First-principles data

LiFeSi2O6 pyroxene (space group No. 15) was studied in r2SCAN+U, where its formation energy per atom equals -2.68 eV per atom.
Within DFT-r2SCAN, CaZnOS (space group Cmc21) (at 300 K) is found to have a lattice thermal conductivity κ_L of 6.8 W/m·K, an isotopically pure lattice thermal conductivity of 6.9 W/m·K, a κ_ph with boundary scattering for 100 nm grains of 4.2 W/m·K, a thermal diffusivity of the lattice of 3.3 mm²/s, an isochoric volumetric heat capacity of 2.04 MJ/(m³ K) and a heat-capacity-weighted relative anharmonic linewidth (% of phonon frequency) of 1.6.